[r²SCAN+rVV10//rev-vdW-DF2] reaction Rh(EtCp)(cod)* → Rh(EtCp)* + cod* on Rh(211), cod: 1,5-cyclooctadiene (remark: this method puts whole depositions too far uphill; an adsorbate's ring lies on the surface, and has nearly left its metal; the slab's lower magnetic state isn't used): reaction energy with each species adsorbed separately = -1.70 eV
[optB88-vdW//rev-vdW-DF2] elementary step CH2N* → HCN* + H* on the Al/Cu-terminated θ-CuAl2(101) surface (remark: not checked against measurements): reaction energy with each species adsorbed separately = 0.47 eV
[PBE0-D3(BJ) on r²SCAN+rVV10 geometries] borophosphosilicate glass with three B and two P to 14 Si (modelled as Si28B6P4O75), reaction Si-O + HCl → Si-Cl + H-O of one molecule with one Si-O bond, at one 1.62 Å bond picked for a low transition state, with the attacked Si bonded to 4 O, and the leaving O to 2 Si at an angle of 137° to the bond (remark: the same calculation in r2SCAN+rVV10 missed its lab check on reaction energies; the glass is a bond-switching model): product-state energy with the free molecule plus empty glass as the zero of energy (negative = more stable) = 0.55 eV
[RPBE//r²SCAN+rVV10] Cl-terminated (-111) surface of monoclinic HfO2 with 9.2 Cl atoms per nm², ligand transfer Cl* + Zn(CH3)2 → CH3* + ZnCl(CH3), which hands CH3 to a top Hf atom (originally bonded to 4 O and 3 Cl), periodic surface cell, 1.31 nm² in area (remark: not checked against measurements; a far lower form of the product probably exists; includes the strain of a crowded layer): ΔE from separated reactants to adsorbed products, prior to desorption = 1.53 eV
[RPBE//rev-vdW-DF2] the reaction SiBr2Cl2* → SiBrCl2* + Br* on Mo/Si-terminated tetragonal MoSi2(110) (remark: not checked against measurements): reaction energy with each species adsorbed separately = -0.54 eV
[r²SCAN+rVV10//rev-vdW-DF2] reaction cyclo[C(CH3)N(CH3)SiH2N(CH3)]* → SiH2N(C(CH3)(NCH3))(CH3)* on Ni/Si-terminated NiSi(010) (axes b < a < c) (remark: not checked against measurements): reaction energy with each species adsorbed separately = -0.17 eV
[r²SCAN+rVV10//rev-vdW-DF2] the reaction CH3OH* → CH3* + OH* on Ru(0001) precovered with 1.3 (Cp) per nm², 1.59 nm² cell (remark: not checked against measurements): reaction energy with each species adsorbed separately = -1.09 eV
[HSE06-D3(BJ)//r²SCAN+rVV10] β-PbF2(111), ligand transfer F* + SiHCl(CH3)2 → Cl* + SiHF(CH3)2, which hands Cl to a top Pb atom (originally bonded to 7 F), 1.35 nm² cell (remark: not checked against measurements; may include a rearrangement of the surface; other bonds change too): reaction energy from the most stable bound state found to the separated products = 0.70 eV